Computed values

According to PBE, Ba₃CrN₃ (#176) has a magnetic moment of 0.00 μB per atom.
According to r2SCAN, tetragonal AgTaO₃ has a magnetic moment of 0.00 μB per atom.
According to r2SCAN, bcc Ba has a magnetic moment of 0.00 μB per atom.
According to r2SCAN, K₂PdBr₂F₂ (#8) has a magnetic moment of 0.00 μB per atom.
According to r2SCAN, Li₂BaCdAs₂ (#156) has a magnetic moment of 0.00 μB per atom.
At the r2SCAN level, Zr3Ga (P63/mmc) shows a magnetic moment of 0.00 μB per atom.
At the r2SCAN+rVV10 level, ScMgH₄ (#123) shows a magnetic moment of 0.00 μB per atom.
According to r2SCAN+D3, BeCH4Cl2 (Ama2) has a magnetic moment of 0.00 μB per atom.
At the r2SCAN level, ThIrSe (P4/nmm) shows a magnetic moment of 0.00 μB per atom.
At the r2SCAN level, Sc₂MgGaC (#123) shows a magnetic moment of 0.00 μB per atom.
According to r2SCAN, Cs₂GeP₂O₇ (#32) has a magnetic moment of 0.00 μB per atom.
At the r2SCAN level, AcNi2As2 (I4/mmm) shows a magnetic moment of 0.00 μB per atom.
According to optB86b-vdW, CuAuCl₂ (#15) has a magnetic moment of 0.00 μB per atom.
At the r2SCAN level, LaTaF8 (P-42m) shows a magnetic moment of 0.00 μB per atom.
At the r2SCAN level, La₂TaON₃ (#107) shows a magnetic moment of 0.00 μB per atom.
According to r2SCAN, Re3C (P63/mmc) has a magnetic moment of 0.00 μB per atom.
According to r2SCAN, ScMgRh₄Tl₂ (#123) has a magnetic moment of 0.00 μB per atom.
At the r2SCAN+rVV10 level, RbAuTe (#187) shows a magnetic moment of 0.00 μB per atom.
According to r2SCAN+rVV10, Ir3Pt4Cu2 (P-3m1) has a magnetic moment of 0.00 μB per atom.
According to r2SCAN+rVV10, LiBaF₃ (#221) has a magnetic moment of 0.00 μB per atom.
According to HSE06, RbKPb2O3 (R32) has a magnetic moment of 0.00 μB per atom.
At the r2SCAN+rVV10 level, LiAl₂Se₃I (#8) shows a magnetic moment of 0.00 μB per atom.
According to r2SCAN, ReO3 (I41/amd) has a magnetic moment of 0.00 μB per atom.
According to HSE06, BaTeO₃ (#11) has a magnetic moment of 0.00 μB per atom.